{"formula": "silicon", "case": "complex of a substitutional Au dopant and a H interstitial defect (Au_Si–H_i), charge -2, C3v symmetry, local vibrational mode: the only one, mainly a stretch of Au-H", "xc": "r²SCAN", "anharmonic fundamental frequency in the independent-mode approximation [1/cm]": 1836, "anharmonic first-overtone frequency [1/cm]": 3564, "anharmonically corrected fundamental band position after H-to-D exchange [1/cm]": 1323, "hydrogen-to-deuterium ratio of anharmonic vibrational wavenumbers": 1.387, "relative anharmonic correction to the harmonic frequency [%]": -5.4}
{"formula": "monoclinic zirconium dioxide", "case": "H interstitial defect (H_i), charge +1, C1 symmetry, local vibrational mode: the highest of 2, mainly a stretch of O-H", "xc": "r²SCAN", "remark": "the neighbours' giving way would lower it by roughly 2%", "anharmonic fundamental frequency in the independent-mode approximation [1/cm]": 3320, "anharmonic first-overtone frequency [1/cm]": 6439, "anharmonically corrected fundamental band position after H-to-D exchange [1/cm]": 2453, "hydrogen-to-deuterium ratio of anharmonic vibrational wavenumbers": 1.353, "relative anharmonic correction to the harmonic frequency [%]": -5.5}
{"formula": "alpha-quartz silicon dioxide", "case": "complex of substitutional B on the Si site and a H interstitial defect (B_Si–H_i), charge 0, C1 symmetry, local vibrational mode: the highest of 7, mainly a stretch of O-H", "xc": "r²SCAN", "anharmonic fundamental frequency in the independent-mode approximation [1/cm]": 3552, "anharmonic first-overtone frequency [1/cm]": 6930, "anharmonically corrected fundamental band position after H-to-D exchange [1/cm]": 2620, "hydrogen-to-deuterium ratio of anharmonic vibrational wavenumbers": 1.356, "relative anharmonic correction to the harmonic frequency [%]": -4.5}